Compound	Space group	Theory	Spectral position of the reflectivity minimum [nm]	dip reflectance [%]
Ta5Ru4Rh	P4/mmm	r2SCAN	630	52
RuLa3Te2	I4/mmm, #139	r2SCAN+rVV10	740	24
Pd12Y3Sb	P4/mmm, #123	r2SCAN	620	47
Ga10ZnLa2	I4/mmm, #139	r2SCAN	440	63
W2Y3N6	I4/mmm, #139	r2SCAN	640	17
CuBaS2	P4/nmm, #129	r2SCAN	550	10
YbNaSe2	R-3m, #166	r2SCAN	650	9
In2YLa	Fm-3m, #225	r2SCAN	510	58
Li2IrPdN	P4/mmm	r2SCAN	700	50
Rh2CaB2	Fddd, #70	r2SCAN	720	44
RuRh5Pd2	I4/mmm	r2SCAN	410	75
Al9Sr2Ba	R-3m, #166	r2SCAN	410	62
Cu2Sc	I4/mmm, #139	r2SCAN	710	43
Al3Nb3N	Fd-3m, #227	r2SCAN	410	50
Rh2NiCaC	P4/mmm, #123	r2SCAN	390	43
La6N5F	C2/m, #12	r2SCAN	700	3
CuRhNiTa	I-4m2, #119	r2SCAN	410	49
Y2PtAl6Ge4	R-3m	r2SCAN	460	43
Ag2YbGd	Fm-3m, #225	r2SCAN	550	42
ZnMgSrBa	P4mm, #99	r2SCAN	650	54
AlPt2Mg3	Fd-3m, #227	r2SCAN	410	51
AuCu5Ge2	I4/mmm, #139	r2SCAN	420	45
Ga3ZnPt4La2	P-4m2, #115	r2SCAN	480	41
Zr3TaSe8	R-3m	r2SCAN+rVV10	400	19
Zn4ScBa3	P4/mmm, #123	r2SCAN	600	52
TmPdZn	P-62m	r2SCAN	510	45
Fe4Co	R-3m	r2SCAN	440	50
La4GeBiS2	P2/m, #10	r2SCAN+rVV10	630	29
Zr2Si2TeS	P4mm, #99	r2SCAN	420	39
Ru2Th	Fd-3m, #227	r2SCAN	410	56
Bi4SeS2	R-3m, #166	r2SCAN+rVV10	610	42
Ru4HfY3	P4/mmm, #123	r2SCAN	440	36